monoclinic HfO$_2$ (P2$_1$/c), fluorine-vacancy pair ($\mathrm{F_{O}}$–$\mathrm{V_{O}}$), O sites: CN = 4 to Hf, d$_{avg}$ = 2.20 Å, and CN = 3 to Hf, d$_{avg}$ = 2.08 Å, M = 1 μB (q = +2), 0 μB (q = +1), metastable at q = +2 by r2SCAN + one-dimensional multiphonon theory with HSE06 coupling (remark: the pair isn't bound at some charges; from an extrapolated curve; other routes probably dominate; such values missed their lab check badly, and real capture can be far faster) => direct multiphonon capture cross-section at 300 K (electron capture at charge +2) 2.7e-16 cm²